First-principles data

compound	space group	case	method	result
C13H13ClCuN2O3	P-1, no. 2	-	r2SCAN+rVV10 shifted to the HSE06 gap	refractive index extrapolated to infinite wavelength 1.79; ε_inf 3.19; RI at 589 nm 1.84; long-wavelength Δn 0.439; refractive-index anisotropy at 589 nm 0.503; Abbe number 18
C12H10CuN6O3	P-1, no. 2	-	r2SCAN+rVV10	electron effective mass 41.00 m₀
Sc2Ag3Zn4	P-3m1, no. 164	-	r²SCAN	number of electrons in occupied 3d states per Sc atom 2.3; EF-referenced center of mass of the occupied Sc 3d partial DOS -1.74 eV; number of electrons in occupied 4d states per Ag atom 9.8; EF-referenced center of mass of the occupied Ag 4d partial DOS -5.13 eV; number of electrons in occupied 3d states per Zn atom 10; EF-referenced center of mass of the occupied Zn 3d partial DOS -7.54 eV
CoIn2TeO8	Cmmm	-	r2SCAN+U	magnitude of CQ(In) 58.3 MHz; position of the highest-frequency peak in the indium NQR spectrum 9.60 MHz; electric field gradient Vzz at Te 3.97 ×10²¹ V/m²; electric field gradient asymmetry η at the tellurium nucleus 0.13
KSb2(PO4)(SO4)2	P-1, no. 2	Sb-121 Moessbauer spectrometry	r²SCAN	average isomer shift relative to InSb -7.74 mm/s
Pd2RhTe6	C2/m, no. 12	-	r2SCAN+rVV10	color coordinate L* 81; a* (CIELAB colour) 1; b* value 2; colour coordinate C* (CIELAB) 2
CuCdF4	I4/mcm, no. 140	-	r²SCAN	hydrostatic pressure coefficient of the energy gap 0.8 meV/GPa; computed band-gap deformation potential dE_g/d ln V -0.09 eV; computed volume deformation potential of the minimum direct band gap -0.13 eV; fractional change in magnetic moment per fractional change in volume 0.05; bulk modulus of elasticity 103 GPa
Ni13Pd2	P-1, no. 2	-	r²SCAN	mean Bader atomic volume of nickel 10.8 Å³; mean Bader atomic volume of palladium 15.0 Å³
Ti4Pt2Ga5	P2/m, no. 10	-	r²SCAN	number of electrons in occupied 4p states per Ga atom 2.3; EF-referenced center of mass of the occupied Ga 4p partial DOS -3.47 eV
Ca3Y2Si3O12	Ia-3d, no. 230	-	HSE	computed band-gap energy 5.67 eV
Tl2Mg3Br8	C2/m, no. 12	-	r2SCAN+rVV10	number of electrons in occupied 6s states per Tl atom 2.0; barycentre of the filled part of the Tl 6s band referenced to the valence band edge Ev -3.39 eV; number of electrons in occupied 6p states per Tl atom 0.8; number of electrons in occupied 4p states per Br atom 5.6; barycentre of the filled part of the Br 4p band referenced to the valence band edge Ev -1.86 eV
K2ZnNiF6	Fm-3m, no. 225	-	r2SCAN+U	electron effective mass 2.80 m₀